PBE run on HfZrC2 (P4/nmm) finished: DOS within ~0.2 eV of E_F = 0.143 states/eV per atom
PBEsol run on WAl3 (I4/mmm, #139) finished: DOS within ~0.2 eV of E_F = 0.666 states/eV per atom